DFT results

## Ba3La3AlGa2Si3 (C2)
HSEsol results
volume: 29.5 Å³ per atom

## GaSe2Y3 (Immm), -1% biaxial strain in the (001) plane
PET-OMAD-S (machine-learned potential) results
volume: 23.4 Å³ per atom